RPBE//r2SCAN+rVV10 predicts that the etch step (*Ge)2(*GeF)SiF + HF(g) → (*Ge)(*GeF)SiF2 + *GeH (HF breaking the Si-Ge back bond) on (2×1)-reconstructed Si0.5Ge0.5(100) surface with each dimer atom terminated by one fluorine atom (Si center, neighbors before reaction F (1.59 Å), Ge (2.38 Å), Ge (2.38 Å) and Ge (2.46 Å), scission of the 2.38 Å bond, 1.22 nm² cell) (remark: not checked against measurements; one random arrangement of the alloy) has an adsorption energy ΔE_ads of the unreacted species (more negative = more strongly bound) of -0.12 eV and a reaction energy from separated reactants to product of -0.29 eV. HSE06-D3(BJ)//r2SCAN+rVV10 with a CCSD(T) cluster correction predicts that the etch step (*O)3Si(CH3) + H(g) → (*O)3Si(CH2•) + H2(g) (H• taking H) on hydroxylated α-cristobalite SiO2(101) (4.9 OH/nm², single silanols) (simulation cell of 1.63 nm²) (remark: not checked against measurements) has an adsorption energy ΔE_ads of the unreacted species (more negative = more strongly bound) of -0.03 eV, a reaction energy from separated reactants to separated products of -0.02 eV, a reaction energy from separated reactants to adsorbed products of -0.09 eV and a desorption energy E_des of the volatile product of 0.07 eV.